First-principles data

Formula & Case & Method & Remark & Solute segregation energy with respect to the most stable solute site in bulk Ru (negative for attraction) [eV] \\
\hline
interstitial carbon at an asymmetric 22° grain boundary in hexagonal close-packed ruthenium, boundary planes (10 $\bar{9}$ $\bar{1}$ 7)/(5 $\bar{1}$1 6 7) & MLIP stability rank 63/101 (rank 1 most stable), solute coverage 0.84 atoms/nm² & r2SCAN & not checked against measurements & -0.49 \\